First-principles data

[DFT-PBEsol] ordered Sn0.5Ge0.25Si0.25O2 in Cmmm, No. 65, +0.75% axial strain in the [010] direction: energy difference ΔE with respect to the unstrained lattice = 0.662 meV/atom, uniaxial stress σ (positive in tension) = 3.182 GPa
[PET-OMat-S (machine-learned potential)] ordered Cd0.5Zn0.5WO4 in P2, No. 3, +3% [010] uniaxial strain, lateral dimensions fixed: energy difference ΔE with respect to the unstrained lattice = 4.353 meV/atom, uniaxial stress σ (positive in tension) = 3.292 GPa
[rigid-ion Morse (force field)] ordered Mg0.5Zn0.5O in Cm, No. 8, under +4.5% shear between [100] and [010]: energy difference ΔE with respect to the unstrained lattice = 3.013 meV/atom, τ_shear = 1.813 GPa
[MEAM (force field)] MnFe2Ni3 in Pmmm, -1.5% biaxial strain in the (100) plane: energy difference ΔE with respect to the unstrained lattice = 5.359 meV/atom, mean in-plane stress σ∥ (positive = tensile) = -5.035 GPa